With r²SCAN+rVV10, we obtain for Pt_4 on TiN(111) with the next N plane completely substituted by NH groups (lowest in energy among the flat-lying isomers) (remark: an idealized termination) a shortest Pt-Pt distance within the cluster of 2.39 Å, a shortest distance to a surface H atom of 1.89 Å, a net Bader charge on the cluster of -0.76 e, a net Hirshfeld spin moment on the cluster of 0.1 μB and an adhesion energy against the free cluster frozen in this shape (positive if bound) of 3.10 eV.